Calculated properties

Compound & Space group & Method & Volume per atom [A^3/atom] \\
\hline
GeSi2 & C2221, #20 & r2SCAN+rVV10 & 22.5 \\